Computed values

HSE06 on r²SCAN geometries gives an O atom (neighbours In at 2.07 Å (which has 4 O), In at 2.13 Å (5 O), In at 2.13 Å (5 O); 2.58 Å from the defect) at an O vacancy holding one H (charge 0; as H on metal; the missing O was bonded to 3 In and 1 Ga; nearest metals In at 1.9 Å, Zn at 2.1 Å, In at 2.3 Å, Ga at 3.0 Å and Ga at 3.5 Å) in InGaZnO4 (amorphous, low density, 5.53 g/cm³) (remark: a learned potential made the glass; this form is never the stable one in HSE06) a net s spin on the atom (in its PAW sphere) of 0.012 electrons and a net p spin on the atom (in its PAW sphere) of 0.051 electrons.

r2SCAN meta-GGA predicts that a Zn atom (neighbours O at 1.92, 2.01, 2.03 and 2.25 Å; H at 1.60 Å; nearest metal Zn at 2.81 Å; 1.6 Å from the defect) at interstitial H (charge 0; as H on metal; nearest metals Zn at 1.6 Å, Ga at 2.5 Å, Zn at 2.8 Å, Ga at 3.0 Å and In at 3.2 Å) in amorphous 1:3:2 indium-gallium-zinc oxide (remark: a learned potential made the glass; the structure isn't a minimum in HSE06; this form is never the stable one in HSE06) has a net s spin on the atom (in its PAW sphere) of 0.006 electrons, a net p spin on the atom (in its PAW sphere) of 0.010 electrons and a net d spin on the atom (in its PAW sphere) of 0.121 electrons.

LAK on r²SCAN geometries gives an O atom (neighbours Zn at 2.07 Å (which has 4 O), In at 2.09 Å (4 O), In at 2.13 Å (5 O), In at 2.64 Å (5 O); 2.39 Å from the defect) at an O vacancy (charge +1; the missing O was bonded to 2 In and 1 Zn; nearest metals Zn at 1.7 Å, In at 1.8 Å, In at 2.3 Å, In at 3.3 Å and Zn at 3.6 Å) in non-crystalline In-Zn oxide of metal composition In:Zn = 1:2 (remark: a learned potential made the glass; this form is never the stable one in HSE06) a net s spin on the atom (in its PAW sphere) of 0.005 electrons and a net p spin on the atom (in its PAW sphere) of 0.050 electrons.

r2SCAN meta-GGA predicts that a Ga atom (neighbours O at 1.83, 1.91, 1.92 and 1.95 Å; nearest metal Zn at 2.78 Å; 1.81 Å from the defect) at an O vacancy (charge +1; the missing O was bonded to 2 Ga and 2 Zn; nearest metals Ga at 1.8 Å, Ga at 1.8 Å, Zn at 2.3 Å, Zn at 2.4 Å and Zn at 3.5 Å) in amorphous Ga-Zn oxide (Ga:Zn = 1:1) (remark: a learned potential made the glass; this form is never the stable one in HSE06) has a net s spin on the atom (in its PAW sphere) of 0.010 electrons, a net p spin on the atom (in its PAW sphere) of 0.010 electrons and a net d spin on the atom (in its PAW sphere) of 0.007 electrons.